DFT results

Ir(111) surface with a 1/4 ML (2×2) oxygen overlayer in fcc hollow sites, F atom (bonded to B; one of 2 alike) of intact adsorbed BF3, adsorbed at an areal density of 0.98/nm² / PBEsol ΔSCF on r2SCAN+rVV10 geometries (remark: not checked against measurements; a bond of the surface opens) / F 1s binding energy shift relative to F bonded to B in gas-phase BF3 (work function of the adsorbate-free surface added): -4.37 eV
3L MoSe2 (AbA/BcB/CbC), stacking written from the bottom layer up, anion sites capitalized / r2SCAN+rVV10 (remark: not checked against measurements) / CBM weight on layer 2 from the bottom: 46 % / CBM weight on layer 3 from the bottom: 25 %
gas-phase reaction Ta(vinyl)Cl4 → TaHCl4 + C2H2 / ωB97M-V//PBE0-D3(BJ) (remark: not checked against measurements; the saddle lies below the separated products) / ΔH‡_298K for a single step: 164.5 kJ mol⁻¹ / Gibbs free energy of activation at 298 K and 1 bar (one step): 165 kJ mol⁻¹ / Gibbs free energy of activation at 500 K and 1 bar (one step): 165 kJ mol⁻¹ / Gibbs free energy of activation at 700 K and 1 bar (one step): 165 kJ mol⁻¹
reaction [WO2(H3SiO4)(OH)(H2O)2] ⇌ [WO3(H3SiO4)]⁻ + 2 H2O + H⁺ in aqueous solution, ligand, in any protonation state: silicate / DLPNO-CCSD(T)/CBS//B3LYP-D4 plus ωB97M-V/SMD solvation with no outer waters and a literature proton hydration energy (remark: the same calculation in ωB97M-V/SMD missed its lab check; the method's mean absolute error on like measurements is 4.4 log units) / −log Ka at 25 °C: 0.9
gaseous RhMeCl2, name: dichloro(methyl)rhodium / PBE0-D3(BJ)//ωB97X-D3(BJ) (remark: a ground state's spin is unsure) / singlet–triplet electronic energy gap (ES − ET): 0.18 eV
gas-phase dissociation SH(NEt2) → SH + NEt2 / ωB97M-V//ωB97X-D3(BJ) (remark: not checked against measurements) / 0 K bond dissociation energy: 2.51 eV
Ru(0001) surface with a monolayer of hydrogen adsorbed at fcc hollow sites, C atom (in C6H16N, which has no bond to the surface; bonded to 3 H and C; one of 3 alike) of reacted NEt3 (turned into C6H16N (with H from the slab, with no bond to the surface)), adsorbed at an areal density of 0.99/nm² / r2SCAN ΔSCF on r2SCAN+rVV10 geometries (remark: its lab check passed, but had no case like this; other products may be lower; the hole is probably overscreened in this small cell; a charge-transfer final state, so the main line may lie higher) / C 1s core-level binding energy relative to EF (calibrated against one experimental peak): 286.31 eV
initially bare Mo(100), after adsorbing 2.5 Cl per nm², reaction Cl(g) → Cl(surface), 0.79 nm² cell / r2SCAN+rVV10 (remark: this method missed its lab check; r2SCAN+rVV10's magnetism here may be an artefact) / mean energy of reaction for building up this coverage from zero: -4.79 eV
glassy SiO2, one HCl molecule, bottleneck geometry for a single cell: centre to nearest atom of the empty glass 2.22 Å, ring composition 7 Si and 7 O, shortest guest–glass separation H···O 2.04 Å / transition-state theory on r2SCAN+rVV10 (remark: not checked against measurements; a learned potential made the glass; may hold only below about 10^5 Pa; uncertain by an order of magnitude or more; a real film may be far more permeable) / log₁₀ gas permeability in mol·m/(m²·s·Pa), that cell, dilute limit, 25 °C: -39.1
the reaction Rh(Me-amd)(CO)2* → Rh(CH3NC(CH3)NCH2)(CO)2* + H* on Al/Rh-terminated RhAl(110), Me-amd: N,N'-dimethylacetamidinate / r2SCAN+rVV10//rev-vdW-DF2 (remark: this method puts whole depositions too far uphill) / energy change of the surface reaction, each species adsorbed on its own: -0.25 eV
H-covered Ge(111), reaction SiCl4(g) + H* → SiCl3* + HCl(g) (exchange with a surface group; the two bonds swap partners) at a surface Ge atom, 1.25 nm² supercell / r2SCAN+rVV10 (remark: not checked against measurements) / adsorption energy of the reactant before it reacts (negative values mean binding): -0.24 eV / reaction energy from separated reactants to separated products: 0.38 eV / E(adsorbed products) − E(separated reactants), before desorption: 0.18 eV / desorption energy E_des (gaseous product): 0.20 eV
V_O near the interfaces of a HfO2/SiO2 bilayer on Si(001), 0.1 Å into the amorphous HfO2 from interface 2, the first interface of SiO2 with HfO2, at a site bonded to 2 Hf + 1 Si / r2SCAN (remark: one site in one model; a nearby site is lower; a lower state of another sort isn't counted; the defect moves or rebonds away from this site; not converged with the cell's size; the same calculation in HSE06 missed its lab check) / defect effective U parameter centered on charge state 0: 1.73 eV
O-doped Σ7(111) twist grain boundary in fcc Cu, 1 solute atom per 1.16 nm² / r2SCAN (remark: only its sign was checked against measurements) / Rice-Wang change in cleavage work per impurity atom (negative when embrittling), impurity at its minimum-energy site on either cleaved surface: -1.10 eV / Δ(2γ_int), solute at its most stable site on either fracture surface: -0.15 J/m²
rutile TiO2, (001) film at +0.5% biaxial strain, space group I212121, the ideal rutile cell's axes a ≤ b, single domain at 0 K and fixed strain / r2SCAN+rVV10 with PBEsol's Born charges and ε∞ (remark: this method missed its lab check; its symmetry isn't settled; undoped rutile TiO2 comes out much too soft) / orientationally averaged static dielectric constant: 365 / total (electronic + ionic) out-of-plane dielectric constant: 494 / total (electronic + ionic) dielectric constant along a: 300 / total (electronic + ionic) dielectric constant along b: 300 / static εr along c: 494
TS1 structure on the aqueous-phase pathway for Sn–O scission of Sn(OH)3-OSn(OH)3 (a molecular model of SnO2) by the HF2⁻ anion, no further explicit waters, etchant at 1 mol/L, a path on which the metal first binds the new group; at this point: Sn-F forms and H transfer / B3LYP-D4/C-PCM / Sn-O bond distance (bond to the leaving group): 1.979 Å / imaginary-mode frequency νi (magnitude): 73 cm^-1 / incipient Sn–F bond length: 3.014 Å / bond angle between the attacking and departing groups: 80 deg
Cu2O(100) surface bearing 5.6 bridging OH groups per nm², representing the native oxide of copper, reaction [C4H9S]* + MoCl5 → Cl* + [C4H9S]MoCl4 at a full inhibitor layer of butanethiol (bound by BuSH + OH* → C4H9S* + H2O; 5.6 per nm²), less one molecule per cell,, 1.43 nm² periodic slab, gas held at 10 Pa / transition-state theory on rev-vdW-DF2//r2SCAN+rVV10 (remark: not checked against measurements; from a constrained structure, not a true saddle; the products lie above the transition state; with estimated vibrations) / lg(r_net / s⁻¹) per site, competing pathways excluded, T = 250 °C: -5.2 / lg(r_net / s⁻¹) per site, competing pathways excluded, T = 400 °C: -4.3 / lg(r_net / s⁻¹) per site, competing pathways excluded, T = 550 °C: -3.7